First-principles data

* alpha-CdP₂: HSE06+SOC thermoelectric power of the undoped crystal at 900 K -181 uV/K